Relaxed structures from a DFT study of Y on Ga's site at the threading mixed (a+c) dislocation in GaN (P63mc)

They can include metastable forms and reference structures, such as a clean host or a free molecule. Learned potentials proposed many of the starting structures, and made any amorphous part.

The defect in the dipole's cell (Ga335N336Y), relaxed in r2SCAN:
672
Lattice="19.2073 -19.3712 2.4399 18.9034 19.3712 -3.2153 0 0 10.3674" pbc="T T T"
N 16.976 11.967 -1.853
N 21.715 9.213 -1.769
N 23.344 11.994 -1.786
N 15.599 14.789 -1.797
N 20.181 11.981 -1.747
Ga 13.671 10.17 -1.56
N 18.767 14.77 -1.635
N 21.942 14.762 -1.624
Ga 28.042 7.449 -1.502
Ga 26.452 10.162 -1.367
N 20.647 17.539 -1.414
N 17.471 17.577 -1.409
Ga 16.902 10.102 -1.267
Ga 15.381 12.931 -1.3
Ga 24.914 7.425 -1.197
Ga 23.303 10.158 -1.173
Ga 24.944 12.915 -1.178
Ga 26.618 4.718 -1.123
Ga 18.551 7.344 -1.137
Ga 21.759 7.387 -1.081
Ga 20.12 10.13 -1.141
Ga 18.589 12.9 -1.115
Ga 21.785 12.907 -1.079
Ga 17.18 15.693 -0.978
Ga 20.336 4.611 -0.911
Ga 23.51 4.647 -0.936
Ga 20.384 15.674 -0.921
Ga 28.585 2.091 -0.79
Ga 25.452 1.915 -0.696
Ga 19.101 18.456 -0.693
Ga 35.358 1.003 -0.596
Ga 32.198 1.281 -0.599
Ga 19.138 1.823 -0.624
Ga 22.297 1.866 -0.633
Ga 30.307 -0.511 -0.475
N 32.567 4.786 -0.364
Ga 24.203 -0.886 -0.331
Ga 27.336 -0.8 -0.349
N 7.084 4.641 -0.278
Ga 12.852 0.538 -0.124
Ga 34.172 3.794 -0.102
N 10.356 4.575 -0.111
N 8.863 7.396 -0.066
Ga 26.142 -3.633 0.002
Ga 9.887 0.841 0.035
Ga 6.74 0.912 0.045
Ga 29.312 -3.548 0.145
Ga 3.579 0.921 0.062
N 10.527 10.213 0.09
N 12.12 7.324 0.217
Ga 16.785 -3.799 0.317
Ga 5.449 3.696 0.268
Ga 8.658 3.664 0.334
N 29.557 4.798 0.275
N 13.718 4.408 0.403
N 27.981 7.471 0.437
N 13.73 10.172 0.414
Ga 7.211 6.469 0.453
Ga 11.929 3.574 0.559
Ga 10.429 6.412 0.638
N 15.331 7.28 0.591
N 26.407 10.184 0.577
Ga 31.167 -6.324 0.654
N 12.201 -4.773 0.728
Ga 31.192 4.078 0.728
N 24.892 7.419 0.749
N 16.923 10.119 0.7
N 15.396 12.977 0.676
Ga 15.394 -6.587 0.835
N 26.593 4.693 0.819
N 18.568 7.328 0.827
N 20.12 10.134 0.816
N 23.281 10.167 0.777
N 18.587 12.918 0.846
N 24.899 12.947 0.77
N 10.643 -7.437 0.887
N 17.129 4.503 0.928
Ga 29.607 6.605 0.89
N 21.761 7.375 0.873
Ga 12.083 9.204 0.861
N 21.759 12.929 0.875
N 33.528 -1.551 1.044
N 20.362 4.58 1.049
N 23.521 4.624 1.015
Ga 13.674 6.287 1.017
N 17.175 15.735 0.992
N 20.348 15.709 1.035
Ga 13.842 -9.269 1.076
Y 32.824 -3.638 1.086
Ga 28.019 9.274 1.065
Ga 13.733 12.028 1.069
N 7.553 -7.388 1.24
Ga 13.843 -4.063 1.188
N 28.642 2.016 1.16
Ga 15.285 9.166 1.192
Ga 12.275 -6.584 1.337
N 9.229 -4.667 1.271
N 32.232 1.39 1.337
N 19.166 1.779 1.336
N 22.328 1.834 1.324
N 25.487 1.882 1.262
Ga 26.502 6.535 1.319
Ga 24.881 9.25 1.346
N 19.063 18.501 1.261
N 30.313 -0.514 1.447
N 35.381 1.061 1.36
N 16.011 1.635 1.353
Ga 28.194 3.843 1.412
Ga 16.955 6.397 1.406
Ga 18.517 9.195 1.411
Ga 16.953 11.978 1.365
Ga 23.347 11.992 1.448
Ga 10.692 -9.24 1.504
N 6.169 -4.608 1.502
Ga 23.372 6.48 1.523
Ga 21.721 9.224 1.461
Ga 20.169 11.975 1.48
Ga 15.513 14.821 1.457
N 11.205 -1.986 1.566
N 24.23 -0.921 1.623
N 27.353 -0.826 1.598
Ga 15.609 3.507 1.59
Ga 20.192 6.448 1.552
Ga 18.735 14.746 1.582
Ga 21.92 14.747 1.606
N 8.065 -1.85 1.688
N 14.763 -1.366 1.705
N 17.899 -1.058 1.722
N 21.073 -0.965 1.658
Ga 18.811 3.651 1.745
Ga 25.134 3.737 1.684
Ga 9.166 -6.505 1.784
N 4.907 -1.831 1.769
Ga 35.166 -0.825 1.783
N 12.834 0.568 1.805
Ga 21.997 3.698 1.77
N 34.146 3.885 1.832
Ga 17.453 17.546 1.807
Ga 20.619 17.516 1.812
Ga 10.833 -3.824 1.852
N 23.008 -3.711 1.933
Ga 32.136 -0.521 1.92
N 19.861 -3.75 2.016
N 26.192 -3.667 1.961
N 3.604 0.945 2.016
N 6.764 0.94 2
N 9.902 0.882 1.986
Ga 23.965 0.953 2.041
Ga 27.145 1.048 1.985
Ga 30.353 1.495 2.037
N 23.075 -14.723 2.129
Ga 7.773 -3.708 2.14
N 29.376 -3.483 2.052
Ga 17.669 0.828 2.104
Ga 20.803 0.91 2.076
Ga 33.861 2.034 2.145
N 19.908 -14.715 2.201
N 21.616 -6.488 2.182
N 24.807 -6.46 2.155
N 5.474 3.72 2.226
N 21.632 -11.979 2.273
N 24.829 -11.969 2.251
N 23.267 -9.226 2.256
N 26.486 -9.197 2.309
N 28.053 -6.389 2.296
N 16.764 -3.883 2.253
Ga 4.644 -3.691 2.263
Ga 29.027 -1.643 2.326
Ga 14.655 0.576 2.251
N 8.689 3.698 2.296
N 16.788 -14.651 2.398
N 18.476 -11.966 2.439
N 20.091 -9.247 2.359
N 18.469 -6.539 2.371
Ga 19.55 -1.884 2.436
Ga 22.708 -1.839 2.375
Ga 25.871 -1.785 2.359
Ga 12.881 -1.403 2.408
Ga 9.711 -1.003 2.389
N 7.232 6.485 2.412
Ga 19.622 -18.444 2.543
Ga 16.389 -2.036 2.533
Ga 3.361 -0.921 2.501
Ga 6.53 -0.93 2.458
N 11.964 3.596 2.518
N 31.063 3.77 2.545
N 16.935 -9.256 2.623
Ga 24.643 -4.583 2.649
N 10.465 6.429 2.604
Ga 21.483 -15.68 2.734
N 31.381 -6.263 2.686
Ga 21.477 -4.623 2.682
Ga 27.908 -4.471 2.746
Ga 11.567 1.699 2.717
Ga 8.391 1.817 2.729
Ga 2.057 1.85 2.745
Ga 5.22 1.851 2.718
N 15.335 -11.934 2.761
Ga 23.232 -7.372 2.834
N 15.337 -6.56 2.773
N 29.543 6.544 2.828
N 12.121 9.193 2.833
Ga 18.346 -15.665 2.853
Ga 20.065 -12.915 2.948
Ga 23.225 -12.906 2.855
Ga 21.695 -10.153 2.937
Ga 24.873 -10.125 2.905
Ga 20.084 -7.41 2.948
Ga 26.438 -7.322 2.88
Ga 18.381 -4.684 2.856
Ga 7.102 4.612 2.943
Ga 32.672 4.692 2.886
Ga 28.082 -10.111 3.028
N 13.785 -9.239 3.016
N 13.724 -3.778 3.005
N 13.737 6.295 2.995
N 27.97 9.244 3.006
N 13.737 12.05 3.041
Ga 18.551 -10.161 3.122
Ga 29.677 -7.257 3.118
Ga 10.362 4.53 3.101
Ga 8.848 7.373 3.149
Ga 16.94 -12.88 3.188
N 12.203 -11.893 3.208
Ga 16.965 -7.44 3.236
N 15.315 9.165 3.164
N 12.213 -6.527 3.276
Ga 15.314 -4.721 3.33
N 33.189 -3.489 3.342
N 26.447 6.489 3.262
N 24.853 9.232 3.293
Ga 10.482 10.177 3.294
N 16.971 11.99 3.331
N 10.636 -9.206 3.445
N 28.097 3.745 3.351
N 16.982 6.377 3.372
Ga 12.081 7.294 3.427
N 18.532 9.191 3.372
N 21.715 9.213 3.414
N 20.18 11.983 3.438
N 23.344 11.994 3.398
N 15.523 14.842 3.444
Ga 15.412 -10.142 3.453
N 15.541 3.519 3.526
Ga 29.696 4.751 3.522
N 20.183 6.424 3.509
N 23.339 6.447 3.474
N 18.758 14.767 3.544
Ga 13.83 -12.8 3.606
Ga 31.606 -4.552 3.611
N 25.07 3.68 3.631
Ga 13.758 4.415 3.641
Ga 13.686 10.152 3.635
N 21.939 14.761 3.56
Ga 13.838 -7.445 3.674
N 9.106 -6.463 3.727
N 35.126 -0.804 3.738
N 18.768 3.62 3.704
N 21.947 3.654 3.723
Ga 28.041 7.451 3.682
N 10.737 -3.739 3.788
Ga 15.299 7.285 3.804
Ga 26.452 10.163 3.817
N 20.647 17.538 3.769
N 17.477 17.579 3.767
Ga 12.265 -10.106 3.875
N 32.11 -0.558 3.856
N 27.089 0.977 3.947
Ga 16.902 10.112 3.915
Ga 15.358 12.937 3.888
Ga 12.35 -4.728 3.974
N 20.751 0.861 4.029
N 23.906 0.897 3.997
N 30.296 1.359 3.975
Ga 18.551 7.347 4.047
Ga 24.914 7.424 3.987
Ga 20.121 10.131 4.043
Ga 23.303 10.158 4.011
Ga 24.944 12.915 4.006
Ga 10.709 -7.417 4.132
N 7.707 -3.659 4.085
N 17.621 0.788 4.053
N 33.849 2.102 4.094
Ga 17.085 4.553 4.142
Ga 26.619 4.717 4.062
Ga 21.76 7.387 4.103
Ga 18.589 12.898 4.073
Ga 21.785 12.906 4.105
N 4.592 -3.651 4.215
N 14.618 0.548 4.184
Ga 23.511 4.647 4.248
Ga 17.204 15.707 4.216
N 22.661 -1.89 4.329
N 25.831 -1.844 4.317
N 28.986 -1.759 4.302
Ga 33.486 -1.728 4.286
N 12.827 -1.327 4.344
N 9.652 -0.951 4.348
Ga 20.337 4.611 4.273
Ga 20.384 15.674 4.264
N 19.501 -1.938 4.391
N 6.472 -0.883 4.413
Ga 28.593 2.089 4.396
N 19.643 -18.415 4.498
Ga 7.58 -7.387 4.481
Ga 9.258 -4.692 4.515
N 16.388 -2.114 4.483
N 3.311 -0.879 4.455
Ga 25.459 1.912 4.489
Ga 19.106 18.458 4.493
N 21.432 -4.664 4.634
N 24.625 -4.621 4.609
Ga 35.349 0.988 4.573
Ga 32.211 1.273 4.59
Ga 15.988 1.711 4.576
Ga 19.141 1.822 4.56
Ga 22.301 1.865 4.55
N 21.5 -15.657 4.687
Ga 6.162 -4.623 4.738
N 27.907 -4.55 4.729
Ga 30.324 -0.514 4.697
N 11.504 1.783 4.675
N 2.008 1.891 4.699
N 5.176 1.891 4.673
N 8.351 1.865 4.685
N 18.352 -15.628 4.801
N 23.233 -12.891 4.809
N 23.212 -7.388 4.789
N 26.44 -7.346 4.844
N 18.306 -4.741 4.8
Ga 11.153 -2.073 4.8
Ga 27.363 -0.812 4.836
N 32.571 4.788 4.822
N 20.058 -12.896 4.897
N 21.68 -10.15 4.888
N 24.877 -10.124 4.863
N 20.04 -7.43 4.895
Ga 8.034 -1.884 4.915
Ga 14.735 -1.284 4.943
Ga 17.881 -0.996 4.944
Ga 21.055 -0.926 4.885
Ga 24.217 -0.889 4.852
N 7.082 4.637 4.905
N 28.103 -10.121 4.992
Ga 4.879 -1.853 4.997
N 16.912 -12.854 5.129
N 18.516 -10.159 5.066
N 29.711 -7.306 5.086
Ga 12.852 0.537 5.06
Ga 34.174 3.793 5.082
N 10.356 4.572 5.072
N 8.858 7.385 5.115
N 16.897 -7.47 5.179
Ga 19.854 -3.71 5.249
Ga 22.998 -3.677 5.16
Ga 26.197 -3.632 5.174
Ga 9.887 0.84 5.218
Ga 3.578 0.921 5.245
Ga 6.739 0.912 5.229
Ga 18.113 -17.489 5.264
N 15.198 -4.812 5.267
N 10.512 10.182 5.265
Ga 23.111 -14.75 5.358
Ga 19.962 -14.748 5.437
N 15.356 -10.158 5.394
Ga 21.618 -6.461 5.414
Ga 24.793 -6.432 5.381
N 31.3 -4.445 5.442
Ga 29.463 -3.554 5.39
N 12.119 7.318 5.401
N 13.763 -12.838 5.545
Ga 21.663 -11.988 5.506
Ga 24.838 -11.978 5.476
Ga 23.273 -9.215 5.485
Ga 26.469 -9.194 5.53
Ga 28.016 -6.384 5.511
Ga 16.788 -3.799 5.5
Ga 5.447 3.694 5.452
Ga 8.657 3.662 5.517
N 29.553 4.8 5.46
Ga 16.864 -14.698 5.64
Ga 20.118 -9.237 5.596
N 13.764 -7.479 5.614
Ga 18.492 -6.509 5.612
N 13.719 4.405 5.588
Ga 7.207 6.463 5.636
N 27.98 7.471 5.621
N 13.723 10.174 5.608
Ga 18.529 -11.982 5.678
Ga 11.929 3.572 5.742
N 12.202 -10.135 5.815
Ga 10.428 6.409 5.821
N 15.33 7.28 5.777
N 26.407 10.184 5.761
Ga 16.983 -9.265 5.864
Ga 31.269 -6.372 5.93
N 12.202 -4.772 5.911
Ga 31.19 4.085 5.907
N 24.892 7.418 5.933
N 16.923 10.115 5.88
N 15.383 12.953 5.85
Ga 15.401 -11.969 6.002
Ga 15.396 -6.587 6.018
N 26.594 4.69 6.003
N 18.568 7.327 6.01
Ga 12.079 9.199 6.044
N 20.119 10.134 6.001
N 23.281 10.167 5.961
N 18.58 12.919 6.033
N 24.899 12.947 5.954
N 10.643 -7.437 6.071
N 17.129 4.503 6.113
Ga 29.606 6.607 6.075
N 21.761 7.374 6.057
N 21.757 12.929 6.059
N 20.363 4.579 6.233
N 23.523 4.622 6.199
Ga 13.674 6.285 6.201
Ga 28.019 9.274 6.249
N 17.17 15.742 6.167
N 20.345 15.708 6.218
Ga 13.843 -9.268 6.26
N 33.507 -1.651 6.256
N 28.647 2.008 6.346
Ga 13.691 12.055 6.26
N 7.553 -7.388 6.424
Ga 13.844 -4.062 6.371
N 25.493 1.874 6.447
Ga 15.279 9.17 6.375
N 19.065 18.501 6.446
Ga 12.271 -11.93 6.451
Ga 12.276 -6.584 6.521
N 9.229 -4.667 6.455
N 35.369 1.045 6.532
N 32.242 1.343 6.528
N 16.011 1.635 6.537
N 19.167 1.779 6.519
N 22.331 1.833 6.507
Ga 26.502 6.533 6.502
Ga 24.881 9.249 6.53
Ga 16.945 11.969 6.548
Ga 33.233 -3.515 6.59
N 30.302 -0.536 6.625
Ga 28.194 3.837 6.597
Ga 16.954 6.397 6.59
Ga 18.516 9.194 6.594
Ga 21.72 9.224 6.645
Ga 23.346 11.991 6.632
Ga 15.517 14.777 6.62
Ga 10.692 -9.239 6.687
N 6.168 -4.608 6.686
N 11.205 -1.986 6.75
Ga 20.192 6.448 6.736
Ga 23.372 6.479 6.707
Ga 20.165 11.976 6.664
N 21.076 -0.965 6.841
N 24.236 -0.924 6.806
N 27.368 -0.854 6.785
Ga 15.606 3.507 6.772
Ga 18.729 14.748 6.774
Ga 21.919 14.747 6.79
N 8.065 -1.85 6.872
N 14.763 -1.366 6.889
N 17.9 -1.058 6.905
Ga 18.811 3.651 6.929
Ga 25.136 3.733 6.867
Ga 9.166 -6.504 6.968
Ga 10.833 -3.824 7.036
N 4.907 -1.831 6.952
Ga 35.177 -0.833 6.952
N 12.834 0.568 6.989
Ga 21.998 3.697 6.953
N 34.145 3.871 7.016
Ga 17.46 17.544 7.002
Ga 20.621 17.516 6.998
N 23.016 -3.711 7.115
N 26.213 -3.674 7.134
Ga 32.116 -0.573 7.094
N 18.06 -17.447 7.216
N 19.864 -3.75 7.199
N 3.603 0.944 7.2
N 6.764 0.94 7.183
N 9.902 0.882 7.17
Ga 23.967 0.95 7.225
Ga 27.152 1.034 7.167
Ga 30.357 1.475 7.218
N 23.074 -14.725 7.312
N 24.807 -6.462 7.339
Ga 7.773 -3.708 7.323
N 29.471 -3.571 7.347
Ga 17.669 0.829 7.288
Ga 20.804 0.91 7.259
Ga 33.856 2.02 7.331
N 19.907 -14.716 7.386
N 24.827 -11.973 7.434
N 23.265 -9.227 7.439
N 21.616 -6.488 7.366
N 16.766 -3.883 7.437
Ga 4.643 -3.691 7.447
Ga 14.655 0.576 7.434
N 5.472 3.718 7.409
N 21.631 -11.979 7.456
N 20.091 -9.246 7.543
N 26.48 -9.207 7.491
N 28.044 -6.417 7.475
Ga 25.871 -1.791 7.545
Ga 29.038 -1.659 7.526
N 8.688 3.697 7.48
N 16.789 -14.65 7.582
N 18.476 -11.965 7.623
N 18.469 -6.538 7.555
Ga 19.551 -1.884 7.619
Ga 22.709 -1.839 7.558
Ga 12.881 -1.403 7.592
Ga 9.711 -1.003 7.573
Ga 6.53 -0.93 7.642
N 7.228 6.48 7.596
Ga 19.62 -18.446 7.726
Ga 16.39 -2.036 7.716
Ga 3.362 -0.921 7.685
N 11.964 3.596 7.701
N 31.067 3.76 7.721
N 16.935 -9.255 7.806
Ga 24.645 -4.586 7.83
N 10.463 6.427 7.788
Ga 21.481 -15.682 7.917
N 15.335 -11.933 7.945
N 31.321 -6.358 7.867
Ga 21.48 -4.623 7.865
Ga 27.866 -4.513 7.935
Ga 11.567 1.699 7.901
Ga 8.39 1.817 7.913
Ga 2.056 1.85 7.929
Ga 5.22 1.85 7.902
Ga 18.344 -15.668 8.036
Ga 23.223 -12.909 8.039
Ga 23.229 -7.373 8.019
N 15.337 -6.559 7.957
Ga 18.382 -4.684 8.039
N 29.545 6.54 8.013
N 12.111 9.193 8.017
Ga 20.064 -12.916 8.132
Ga 21.694 -10.153 8.121
Ga 24.868 -10.13 8.089
Ga 20.084 -7.41 8.132
Ga 26.427 -7.336 8.065
Ga 7.101 4.609 8.128
Ga 32.673 4.686 8.067
Ga 28.073 -10.128 8.21
N 13.785 -9.239 8.2
N 13.725 -3.778 8.188
N 13.735 6.296 8.179
N 27.97 9.243 8.19
N 13.691 12.088 8.235
Ga 18.551 -10.16 8.306
Ga 29.65 -7.308 8.306
Ga 10.362 4.529 8.285
Ga 8.843 7.367 8.334
N 15.304 9.173 8.347
Ga 16.941 -12.88 8.372
N 12.203 -11.893 8.392
Ga 16.965 -7.439 8.42
Ga 31.175 -4.453 8.402
N 26.447 6.489 8.446
N 12.213 -6.527 8.46
Ga 15.315 -4.721 8.513
N 33.115 -3.543 8.546
N 28.096 3.745 8.535
N 24.853 9.232 8.476
Ga 10.465 10.163 8.486
Ga 15.412 -10.141 8.637
N 10.636 -9.206 8.628
N 16.978 6.379 8.556
Ga 12.079 7.295 8.61
N 18.532 9.185 8.555
N 15.539 3.52 8.709
Ga 29.7 4.745 8.704
N 20.183 6.423 8.692
N 23.339 6.447 8.657
Ga 13.831 -12.798 8.79
N 25.068 3.682 8.813
Ga 13.756 4.416 8.824
Ga 13.838 -7.444 8.857
N 9.106 -6.463 8.911
N 35.158 -0.78 8.901
N 18.767 3.621 8.887
N 21.946 3.655 8.907
N 10.737 -3.739 8.971
N 32.088 -0.554 9.025
Ga 15.294 7.289 8.985
Ga 12.265 -10.106 9.059
N 27.078 0.98 9.126
Ga 12.351 -4.728 9.157
N 17.619 0.788 9.237
N 20.748 0.861 9.212
N 23.9 0.899 9.18
N 30.285 1.355 9.155
Ga 10.709 -7.417 9.316
N 7.706 -3.659 9.269
N 33.848 2.097 9.28
Ga 17.083 4.554 9.325
N 4.591 -3.651 9.398
Ga 33.526 -1.632 9.443
N 14.617 0.549 9.367
N 22.65 -1.89 9.512
N 25.81 -1.844 9.499
N 28.951 -1.74 9.471
N 12.826 -1.326 9.527
N 9.652 -0.951 9.532
N 19.495 -1.938 9.574
N 3.312 -0.879 9.638
N 6.472 -0.883 9.597
N 19.642 -18.415 9.682
Ga 7.579 -7.387 9.665
Ga 9.258 -4.692 9.698
N 16.385 -2.115 9.667
N 21.417 -4.667 9.816
N 24.587 -4.626 9.787
Ga 15.986 1.712 9.759
N 21.498 -15.659 9.87
Ga 6.161 -4.623 9.922
N 27.782 -4.573 9.883
N 11.503 1.784 9.859
N 2.01 1.892 9.882
N 5.177 1.892 9.857
N 8.351 1.866 9.869
N 18.348 -15.635 9.984
N 23.23 -12.893 9.993
N 24.87 -10.13 10.047
N 23.201 -7.393 9.973
N 26.416 -7.359 10.028
N 18.301 -4.743 9.984
Ga 11.152 -2.073 9.983
N 20.055 -12.9 10.081
N 21.676 -10.153 10.072
N 20.035 -7.432 10.079
Ga 8.034 -1.883 10.099
Ga 14.733 -1.284 10.126
Ga 17.878 -0.996 10.128
Ga 21.048 -0.925 10.068
N 28.09 -10.134 10.176
Ga 4.879 -1.853 10.181
N 16.91 -12.858 10.313
N 18.514 -10.161 10.25
N 29.649 -7.348 10.276
N 30.974 -4.518 10.28
Ga 22.977 -3.677 10.345
Ga 18.107 -17.497 10.444
N 16.895 -7.471 10.363
Ga 19.846 -3.71 10.433
Ga 23.109 -14.752 10.542
N 15.195 -4.813 10.45
Ga 19.959 -14.752 10.62
N 15.355 -10.16 10.578
Ga 21.611 -6.462 10.598
Ga 24.778 -6.434 10.565
N 13.763 -12.842 10.729
Ga 21.66 -11.991 10.69
Ga 24.835 -11.982 10.66
Ga 23.268 -9.218 10.669
Ga 26.461 -9.201 10.715
Ga 27.978 -6.381 10.695
Ga 16.861 -14.703 10.823
Ga 20.116 -9.239 10.78
N 13.763 -7.48 10.797
Ga 18.489 -6.51 10.796
Ga 18.526 -11.985 10.862
N 12.202 -10.136 10.998
Ga 16.982 -9.266 11.048
Ga 15.4 -11.971 11.186
Ga 12.272 -11.932 11.635
N 18.064 -17.443 12.397
